Simulation summary

Crystal; Space group; System; Functional; Remark; Density of states within about 0.2 eV of the Fermi level [states/eV per atom]
PdFeZrSi₂; I-4m2; (100) surface, 3.9 Å film; PBE+rVV10L; doubtful; 0.767
HfSeTe; P3m1; sheet, 2 layers; PBE+D3(BJ); -; 0.218